| Compound | Space group | System | Theory | Remark | Result |
|---|---|---|---|---|---|
| ScSnTe | P4/nmm | at 1 GPa | LDA | - | electronic DOS in a window of about ±0.2 eV centered on the Fermi energy 0.487 states/eV per atom |
| La2Pt4ZnAg3 | C222 | +2% equibiaxial strain in (100) | rev-vdW-DF2 | - | electronic DOS in a window of about ±0.2 eV centered on the Fermi energy 0.365 states/eV per atom |
| CuSe | Pmmn | at the lattice parameters of CuTe | OFR2 | doubtful | Fermi-surface average of v_F 3.955 10⁵ m/s |
| MgIrGa | I4mm | (001)-plane biaxial strain: +2%, cell clamped out of plane | r²SCAN | doubtful | maximum distance from Ga to its first-shell neighbors 3.275 angstrom |
| MgHgZn2S4 | R3m | +2.4% equibiaxial strain in (0001) | PBEsol | - | calculated E_g 0.87 eV |
| Mg2HgZnS4 | P-4m2 | - | PET-MAD-S 1.6 (machine-learned potential) | - | volume 22.7 A^3/atom |
| SrO2 | Cmcm | -3% uniaxial deformation along [100] | r²SCAN | - | total (electronic + ionic) dielectric constant 6.5 |
| CdZn3SeTe2S | Pm | - | GW (G0W0 from r2SCAN) | - | calculated E_g 1.47 eV |